Computed values

Crystal	System	Method	Remark	Result
the gas-phase protolysis AlCl2F + HF → AlClF2 + HCl	-	PW6B95-D3(BJ)//ωB97X-D3(BJ)	the same calculation in ωB97M-V missed its lab check on activation energies; the saddle lies below the separated products	enthalpy barrier at 298 K with respect to the free reactants on the singlet potential energy surface -44.9 kJ/mol
hafnon (hafnium orthosilicate)	B replacing Si adjacent to Ti replacing Hf, charge 0, spin 1/2, about Cs symmetry, nucleus: B with 3 O at 1.40 Å, part of the defect, 2.27 Å from the atom with the most spin	r²SCAN on HSE06 geometries	a lower, rearranged state exists	¹¹B quadrupolar coupling constant C<sub>Q</sub> 3.44 MHz; spin density integrated over the atom's Voronoi cell -0.003 electrons